r²SCAN run on intermetallic TiGa2 (Cmmm) finished: L* value = 78, color coordinate a* = -3, CIELAB b* = 4, chroma C* = 5
HSE06 run on silver magnesium mercury chloride Ag2MgHgCl6 (R3) finished: calculated direct band gap = 2.69 eV, calculated fundamental gap including spin–orbit effects = 2.63 eV, calculated lowest direct bandgap including spin-orbit interaction = 2.63 eV